First-principles data

At the DD-r2SCAN level, an arsenic-on-oxygen substitution in alpha-quartz silicon(IV) oxide (P3₂21) (total magnetic moment 0 μB for q = +1 and 1 μB for q = 0) (remark: the spin is unsure; a lower electronic state was found; a lower state was found; such barriers missed their lab check, and real ones can be far lower) shows a Marcus capture barrier (hole capture at charge 0) of 2.06 eV.
According to r2SCAN, a vacancy of N next to interstitial H in wurtzite GaN (P63mc) (charge +2, C3v symmetry, atom: the defect's H, with 4 Ga as neighbours) (remark: the H fills the vacancy) has an on-site force constant (stiffest axis, with all other atoms held) of 1.92 eV/Å², an on-site force constant (middle axis, with all other atoms held) of 1.78 eV/Å², an on-site force constant (softest axis, with all other atoms held) of 1.71 eV/Å² and a harmonic zero-point energy with H less that with D of 37 meV.
According to ωB97X-D3(BJ), gaseous nBu⁻ (singlet, anion of: butyl radical) (remark: the ion is at best metastable) has a zero-point energy of 3.163 eV.
According to PBE0-D3(BJ), gaseous SeMe(OSiMe3) has a Se-C distance (centre to ligand) of 1.930 Å, a Se-O distance (centre to ligand) of 1.797 Å, an intrinsic atomic orbital charge on the central Se of 0.43 e and a Bader charge on the central Se of 0.58 e.
At the LAK on r2SCAN geometries level, an O atom (bonded to 2 In and 1 Ga; 2.66 Å from the defect) at an O vacancy holding two H (charge 0; as two H on metals; the missing O was bonded to 2 In, 1 Ga and 1 Zn; nearest metals In at 1.6 Å, Ga at 1.8 Å, Zn at 2.7 Å, In at 3.3 Å and Ga at 3.8 Å) in amorphous In-Ga-Zn oxide (In:Ga:Zn = 1:3:2) (remark: such values missed their lab check; a learned potential made the glass; the structure isn't a minimum in HSE06; includes a lasting rearrangement of the glass) shows a quadrupole coupling C_Q of ¹⁷O of 4.84 MHz.
According to r2SCAN+rVV10, the reaction [C5H7O2]* + HfCp2Cl2 → Cl* + [C5H7O2]Hf(C5H5)2Cl* (HfCp2Cl2 = dichlorobis(cyclopentadienyl)hafnium) at a full inhibitor layer of acetylacetone (enol) (bound by Hacac → C5H7O2* + ½ H2; 2.7 per nm²) on bare tungsten(110) (A = 1.48 nm² per cell) (remark: an unconfirmed saddle) has a reacting Hf-O distance at the transition state of 2.64 Å, a reacting Hf-Cl distance at the transition state of 2.60 Å and a reacting Cl-W distance at the transition state of 2.96 Å.
At the PBEsol ΔSCF on r2SCAN+rVV10 geometries level, a C atom (bonded to 3 H and Al, and to Hf of the surface; one of 2 alike) of intact adsorbed AlMe3 on hydroxylated monoclinic HfO₂(1̄11) surface (2.3 terminal OH/nm², 2.3 bridging OH/nm²) (adsorbate coverage of 0.76 per nm²) (remark: its lab check passed, but had no case like this) shows a core-level C 1s binding energy (from the vacuum level of the adsorbate-free surface, calibrated to one measured line) of 288.22 eV.
At the rev-vdW-DF2//r2SCAN+rVV10 level, the reaction CF3C2H4SH → C3H4F3S* + H* (by C-H scission) on bare molybdenum(110) (A = 1.12 nm² per cell) (remark: not checked against measurements) shows a reaction energy (from the separated reactants to the adsorbed products, with the surface annealed) of -2.03 eV.
At the r2SCAN+rVV10 level, Al-substituted perovskite SrHfO₃ (1 Al_Hf + 1 H_i per 8 f.u.) (lowest-energy config. found, stress = 0, SG P1, pseudocubic a ≤ b ≤ c) (remark: this method missed its lab check) shows a soft-mode frequency along a of 264 cm-1, a soft-mode frequency along b of 70 cm-1, a soft-mode frequency along c of 70 cm-1, a soft-mode share of the ionic permittivity along a of 0.10, a soft-mode share of the ionic permittivity along b of 0.10 and a soft-mode share of the ionic permittivity along c of 0.08.
According to harmonic transition-state theory on rev-vdW-DF2, dissociation of adsorbed SiHCl₃ into adsorbed SiCl₃ and an adsorbed H atom on Si-terminated MnP-type RhSi(011) (axes b < a < c) (remark: this method missed its lab check on barriers) has a log10 of the forward rate constant in s⁻¹ (200 °C) of 11.8, a log10 of the forward rate constant in s⁻¹ (300 °C) of 11.9, a log10 of the forward rate constant in s⁻¹ (400 °C) of 11.9, a log10 of the backward rate constant in s⁻¹ (300 °C, per site at unit coverages) of 3.9 and a log10 of the reaction probability per collision from the gas (300 °C) of -0.3.
According to r2SCAN on r2SCAN+rVV10 geometries, a C atom (bonded to 3 H and C; 2.1 Å above the adsorbate-free surface's top heavy atom) of intact adsorbed iPrOH on surface-hydroxylated anatase TiO₂(001) (4.7 OH_t/nm²) (adsorbate coverage of 0.78 per nm²) (remark: the real surface's full reconstruction is left out) has a Bader charge of C (ground state) of 0.00 e, a Bader charge of C (with the core hole, counting its charge) of -1.11 e and an adsorbate's gain of Bader electrons with the core hole (which overstates the charge transfer) of 0.09.
At the HSE06 on r2SCAN geometries level, a Ga atom (bonded to 4 O at 1.80 to 1.89 Å) in a-InGaZnO (In:Ga:Zn = 3:1:1) (pristine structure from quench run 4) (remark: such values missed their lab check; a learned potential made the glass) shows a quadrupole coupling C_Q of ⁷¹Ga of -25.5 MHz.